Calculated properties

| Crystal | Case | Functional | Remark | Result |
|---|---|---|---|---|
| the aqueous cleavage of the Si-Si bond of Si(SiH3)F2-SiH3 (a cluster model of silicon) by HF | 3 further explicit waters, etchant at 1 mol/L, associative path | LC-ωPBE-D3(BJ)/SMD//B3LYP-D4 | this method missed its lab check; the change with temperature is unreliable | decadic logarithm of the Eyring–Polanyi rate per bond in s⁻¹ at 80 °C with etchant at 1 mol dm⁻³ -1.5 |
| isolated neutral Zn–Ag diatomic system | lowest-energy electronic solution found | scalar-relativistic r2SCAN | - | highest occupied orbital eigenvalue εH at 1.3 Å -3.86 eV; highest occupied orbital eigenvalue εH at 1.4 Å -3.90 eV; highest occupied orbital eigenvalue εH at 1.5 Å -3.95 eV; highest occupied orbital eigenvalue εH at 1.6 Å -4.01 eV; highest occupied orbital eigenvalue εH at 1.8 Å -4.11 eV; highest occupied orbital eigenvalue εH at 2 Å -4.20 eV |